When Bi substituting for Sn in Mg2SnSe3 (Immm) (1 in 5) is calculated with SCAN (remark: doubtful), the net magnetic moment of the simulation cell (spin only) is 0.325 Bohr magnetons and the highest spin moment of any atom is 0.124 Bohr magnetons.

We ran DFT-PBE on a (001)-oriented surface of ZnMg<sub>2</sub>O<sub>3</sub> (Immm) (18.1 Å slab) and found that its surface energy per unit area is 2.00 J/m².

We ran DFT-PBE on a (11-20)-cut slab of MgSiAs<sub>2</sub> (~10 Å thick, indexed on the ordered crystal's axes, outermost As replaced by Sb) and found that its E<sub>vac</sub> − E<sub>VBM</sub> is 4.53 eV.

We ran HSE06@PBE on a (101)-oriented surface of t-HfO<sub>2</sub> (11.7 Å slab) and found that its electron affinity is 1.93 eV. Experimentally, HfO2 (phase not stated) has an electron affinity of 2.7 eV.